First-principles data

Crystal, Space group, Case, Functional, Electronic DOS in a window of about ±0.4 eV centered on the Fermi energy [states/eV per atom]
La3Te4, I-43d, +1% uniaxial strain along [110], HSE06, 0.623